Q: What does PBEsol, with HSE06's band energies give for AlSb (aluminum antimonide) (carriers: electrons)?
A: The electron mobility along the highest-mobility axis (full matrix elements) is 360 cm² V⁻¹ s⁻¹, the weighted electron mobility μ(m*_DOS/me)^(3/2) is 550 cm² V⁻¹ s⁻¹, the electron momentum relaxation time is 71 fs, the abs(S) at ne = 10¹⁸ cm⁻³ (same model) is 460 μV/K, the acoustic phonon contribution to electron resistivity (to the nearest 5%) is 35 % and the HSE06 electron DOS effective mass is 1.34 m₀.